Simulation summary

| compound | space group | method | net magnetization [μB/atom] | observed |
|---|---|---|---|---|
| MnPtSb | F-43m | r²SCAN | 1.38 | saturation moment per atom = 1.3 μB (C1b, approximate value) |